First-principles data

the LaYO3/PbZrO3 interface on a (001) BaSnO3 substrate was studied in a dielectric-dependent hybrid + spin-orbit coupling, where its band offset VBM(LaYO3) − VBM(PbZrO3) equals -0.787 eV, its calculated bandgap of LaYO3 equals 6.851 eV and its calculated bandgap of PbZrO3 equals 3.521 eV.
Co(0001) deposited on β-gallia-type Ga2O3(100) was studied in r²SCAN+rVV10, where its vertical distance across the interface equals 2.24 Å.
Within r²SCAN with HSE06 band edges, the O-terminated diamond(110)–RhBi interface (remark: this method failed its lab check) is found to have a φBn of 4.10 eV and a φBp of 1.20 eV.
Fm-3m YB12(110) on R-3c GaF3(01-12) was studied in r²SCAN+rVV10 (remark: this method failed a lab check: work of separation), where its work of separation W_sep equals 1.30 J/m².
F-43m CdTe(100) on Aea2 Si2CN4(100) was studied in r²SCAN+rVV10, where its work of separation W_sep equals 0.45 J/m², its minimum atom–atom distance between film and substrate equals 2.19 Å and its interface dipole Δ equals -0.92 eV.
Within r²SCAN+rVV10, In(101) deposited on tetragonal zirconia-type ZrO2(101) is found to have a vertical distance across the interface of 2.44 Å.
the tetragonal HfO2(100)/hexagonal NaO(10-10) interface was studied in r²SCAN+rVV10, where its work of separation W_sep equals 2.06 J/m², its minimum atom–atom distance between film and substrate equals 2.07 Å and its interface dipole Δ equals 1.84 eV.
the AlSb(001)–Ni2Ge interface was studied in r²SCAN, where its interfacial energy per unit area (γ_int) equals 0.83 J/m².